First-principles data

We ran r2SCAN+rVV10 on TbO(NO3) (P-421m, No. 113) and found that its V/N is 12.5 Å^3/atom.
When HfZn2Sn intermetallic (P4/mmm, No. 123) is calculated with r2SCAN+rVV10, the crystal elongation from the Wulff construction is 1, the flatness of the minimum-surface-energy crystal shape is 1.02, the average surface energy γ_avg of the Wulff particle is 1.333 J m⁻², the formation energy of a 5 nm nanoparticle is -0.064 eV/atom and the sphericity of the Wulff shape is 0.94.
When Sn2Sb2Te5 (P-3m1, No. 164) is calculated with HSE06 with spin-orbit coupling where it matters, at 300 K, the m*_DOS,h (HSE06) is 1.02 mₑ.
When MgCdBr4 (magnesium cadmium bromide) (R-3m, No. 166) is calculated with hybrid DFT (HSE06), the formation energy from the elements is -1.33 eV/atom.
When the (100) surface of Ga2AlN3 (Imm2) is calculated with r2SCAN+rVV10, the surface formation energy is 2.42 J m⁻².
When AuBe5-type UNi5 is calculated with DFT (r2SCAN), the total magnetic moment per atom is 0.02 μB per atom.
We ran DFT (r2SCAN) on Li4CdO3 (lithium cadmium oxide) (R-3m, No. 166) and found that its shear modulus μ is 61 GPa and its elastic modulus (E) is 153 GPa.
When manganese orthogermanate (Mn2GeO4) (Imma, No. 74) is calculated with DFT (r2SCAN), the V/N is 11.3 Å^3/atom.
We ran hybrid DFT (HSE06) on cesium trifluoromethoxide (CsCOF3) (P21/c, No. 14) and found that its theoretical minimum direct band gap is 8.33 eV.
We ran the study of a defect in HSE06 (with r2SCAN's lattice and size correction) on the Se_Ti defect in ilmenite-type zinc metatitanate and found that its depth of the defect donor level from the conduction band edge (HSE06 hybrid functional) is 2.42 eV and its HSE06 ionization energy of the deepest defect level, measured from the nearer band edge is 2.42 eV.
When Zr3Nb6C8 (zirconium niobium carbide) (P-31m, No. 162) is calculated with DFT (r2SCAN), the B0 is 241 GPa.
We ran the study of a defect (r2SCAN, against HSE06's band edges) on the Na_i defect in Sr2Al6O11 (strontium aluminum oxide) (Pnnm, No. 58) and found that its mid-gap defect formation energy in the most favourable chemical-potential limit is -0.38 eV and its interstitial formation energy at mid-gap (elemental reference) is -0.48 eV.
When YRhCd2 intermetallic (Cmcm, No. 63) is calculated with DFT (r2SCAN), the total magnetic moment per atom is 0.00 μB per atom.
We ran r2SCAN+rVV10 on Mg7Tl5 intermetallic (C2/m, No. 12) and found that its formation energy from the elements is -0.01 eV/atom.
When the V_Cr[0] defect in Mn2AlCr3S8 (manganese aluminum chromium sulfide) (R-3m, No. 166) (at the Cr-rich extreme) is calculated with DFT (r2SCAN), the formation energy is 5.19 eV.
When Sm3TmO6 (samarium thulium oxide) (Ia-3, No. 206) is calculated with hybrid DFT (HSE06) (remark: 4f levels left out), the theoretical energy gap is 5.07 eV.
We ran hybrid DFT (HSE06) on Sr3Cu2Sc2O5S2 (I4/mmm, No. 139) and found that its theoretical energy gap is 3.19 eV. In the lab, it shows a band gap of 3.14 eV (undoped).
When gadolinium indate (GdInO3) (Pnma, No. 62) is calculated with DFT (r2SCAN) (remark: the magnetic order is undecided), the total magnetic moment per atom is 0.00 μB per atom.
When the (201) facet of HfBeBi intermetallic (P4/nmm, No. 129) is calculated with r2SCAN+rVV10, the surface formation energy is 0.12 J m⁻².
We ran r2SCAN+rVV10 on Ac3SnSe2 (actinium tin selenide) (C2/c, No. 15) and found that its V/N is 34.3 Å^3/atom.
When G-phase Zr6Ni16Si7 is calculated with DFT (r2SCAN), the total magnetic moment per atom is 0.00 μB per atom.
When interstitial H in Sr6Cu3N5 (P42mc) is calculated with DFT (r2SCAN) (remark: may include the filling of a band), the Eb of one added H atom is -0.11 eV.
We ran r2SCAN+rVV10 on MgPd3P16F48 (F-43m) (remark: the magnetic order is undecided) and found that its total magnetic moment per atom is 0.03 μB per atom.
When Ca3EuTi8F40 (calcium europium titanium fluoride) (Cm, No. 8) is calculated with PBE0, the mass density is 2.79 g/cc and the E_hull (compound itself excluded from the hull) is 26 meV per atom.